Computed values

With DFT-PBEsol, we obtain for Bi2P2Ti3Zr [No. 156] an average volume per atom of 19.0 Å³ per atom.

With hybrid DFT (HSE06), we obtain for Cu3Ni5Sn4Zr4 [No. 215] (remark: doubtful: it includes the strain energy of another functional's geometry) a ΔHf of -0.50 eV per atom.

With SevenNet-l3i5 (machine-learned potential), we obtain for Mo4Ti [No. 12] an average volume per atom of 15.9 Å³ per atom.

With r²SCAN+rVV10, we obtain for InSbSe2 [R3m] a ΔHf of -0.30 eV per atom.

With SevenNet-l3i5 (machine-learned potential), we obtain for Ca2CuF8 [No. 12] (biaxially strained by +2% in the (010) plane) an average volume per atom of 14.0 Å³ per atom.

With DFT (r2SCAN), we obtain for LiMgPbPt [No. 216] a bulk modulus of 81 GPa.

With SOGGA, we obtain for AgCd2MgTe4 [No. 40] a ΔHf of -0.28 eV per atom.

With DFT (LDA), we obtain for AgCu2AsSe4 [I-42m] a density of electronic states g(E) within roughly 0.2 eV on either side of the Fermi level of 0.220 states/eV per atom.

Calculations on Ag3BiCa3P2 [No. 174] with DFT (LDA) yield a bulk modulus of 74 GPa.

With hybrid DFT (HSE06), we obtain for Ir2LaZn2 [No. 139] an average volume per atom of 18.7 Å³ per atom.

With DFT (LDA), we obtain for NZr4 [No. 64] (remark: doubtful: it includes the strain energy of another functional's geometry) a ΔHf of -0.98 eV per atom.

Calculations on Mn2Zn3Zr [No. 123] with DFT-PBEsol yield a magnetic moment of 0.00 μ_B/atom.